Crystal	Space group	Method	Remark	Formation energy referenced to the R-3 phases of Y3ScO6 and Bi3ScO6 [meV/atom]
Bi2 O6 Sc1 Y1	P1	AM05	doubtful: it includes the strain energy of another functional's geometry	10.29